[r2SCAN+rVV10] amorphous HfO2 with 6.7 OH per nm², surface Hf atom (bonded to 6 O, and to Cl of the adsorbate; 3.3 Å below the adsorbate-free surface's top heavy atom) beside intact adsorbed SiMe3Cl, coverage 0.84 per nm² (remark: one small patch, and a learned potential made the glass): shortest Hf-O bond distance = 1.97 Å, largest bond length d(Hf–O) = 2.26 Å, Hf(surface)-Cl(adsorbate) bond distance = 3.07 Å